compound, symmetry, case, method, remark, result
monoclinic HfO2, "P21/c, #14", "substitutional zirconium impurity at the hafnium site adjacent to a substitutional zirconium impurity at the hafnium site, charge -1, spin 1/2, about C1 symmetry, nucleus: Hf with 7 O at 2.05 to 2.24 Å, 3.43 Å from the atom with the most spin", DD-PBE0 on HSE06 geometries, -, net spin on the atom (in its Voronoi cell) 0.020 electrons
"indium zinc oxide (amorphous, 1 In per 5 Zn)", -, "O atom (bonded to 1 In and 3 Zn; 3.21 Å from the defect) at interstitial H (charge +1; as a hydroxyl; nearest metals Zn at 2.4 Å, Zn at 2.6 Å, Zn at 2.6 Å, Zn at 2.8 Å and Zn at 2.9 Å)", HSE06 on r²SCAN geometries, such values missed their lab check; a learned potential made the glass; includes a lasting rearrangement of the glass, quadrupole coupling C_Q of ¹⁷O -2.19 MHz
Pt(CH2CHCH2)2 adsorbed on Si-terminated PtSi(011) (axes b < a < c) precovered with 3.8 CH3 per nm², -, 1.58 nm² cell, rev-vdW-DF2, "the layer rearranges into a higher form than its reference, and a lower one may exist", net Bader charge on the adsorbate -1.43 e; work function change on adsorption -0.42 eV; highest harmonic wavenumber of the adsorbate 3115 cm-1
tetragonal W2N, "I41/amd, #141", "freestanding 0.64-nm-thick (100)-oriented thin film, 3 atomic layers, 300 K, current along [001]", r2SCAN, not checked against measurements, ballistic conductance per width (Fermi level shifted by -0.2 eV) 4.02 G₀/nm; ballistic conductance per width (Fermi level shifted by -0.1 eV) 4.62 G₀/nm; ballistic conductance per width (Fermi level shifted by +0.1 eV) 3.53 G₀/nm; ballistic conductance per width (Fermi level shifted by +0.2 eV) 4.18 G₀/nm